At the ωB97M-V//r2SCAN+rVV10 level, the etch step (*O)SiF3 + HF(g) + H2O(g) → *OH + H2O(g) + SiF4(g) (HF breaking the last Si-O back bond, with H2O as the proton's relay; once the site has reacted with 2 HF) on OH-terminated a-SiO₂, 4.1 OH/nm² (reactant-state bonds at one Si centre: r(Si–F) = 1.56/1.57/1.57 Å, r(Si–O) = 1.60 Å, cell area = 1.45 nm²) (remark: not checked against measurements; one patch of a glass that a learned potential made; one site of one small amorphous model; the surface is metastable, as it has a lower form) shows a ΔE_co-ads of the two molecules prior to reaction (negative means binding) of -1.11 eV, a ΔE_r from isolated reactants to desorbed products of -0.17 eV, a reaction energy to the adsorbed products, referenced to the separated reactants, excluding desorption of -0.81 eV and an energy to desorb both gaseous products of 0.64 eV.